crystal; case; theory; remark; result
the aqueous equilibrium [Y(C2H4NO2)(H2O)6]²⁺ + C2H4NO2⁻ ⇌ [Y(C2H4NO2)2(H2O)4]⁺ + 2 H2O; ligand, in any protonation state: glycinate; LC-ωPBE-D3(BJ)/SMD//B3LYP-D4 with no outer waters; "the same calculation in ωB97M-V/SMD missed its lab check; the method's mean absolute error on like measurements is 10.4 log units"; common logarithm of the equilibrium binding constant at 25 °C 11.0
zircon (ZrSiO4); yttrium on the zirconium site (YZr), charge 0, spin 1/2, about C1 symmetry, nucleus: Y with 8 O at 2.22 to 2.39 Å, part of the defect, 4.83 Å from the atom with the most spin; HSE06; "the defect's images may have set the spin's place; the isotropic part lacks core polarization"; "isotropic part of the ⁸⁹Y hyperfine tensor -1.77 MHz; A_dip(⁸⁹Y) (A∥ = A_iso + 2A_dip) -0.70 MHz"